DFT results

crystal	case	method	Ir-O distance (reacting bond in the first reactant) [Å]	Ir-O Mayer bond order (reacting bond in the first reactant)	Hirshfeld charge on the Ir in the first reactant [e]	Al-I distance (reacting bond in the second reactant) [Å]	Al-I Mayer bond order (reacting bond in the second reactant)	Hirshfeld charge on the Al in the second reactant [e]
gas-phase ligand exchange Ir(acac)(cod) + AlI3 → Ir(cod)I + Al(acac)I2	acac: acetylacetonate, cod: 1,5-cyclooctadiene	ωB97X-D3(BJ)	2.06	0.87	0.20	2.43	1.29	0.35